Computed values

crystal, symmetry, theory, density [g/cm³], mean distance to the nearest neighbour [Å], lattice constant a [Å], lattice constant c [Å]
LiHAs2O6, "R32, #155", PBE+D3(BJ), 5.145, 1.688, 4.703, 12.83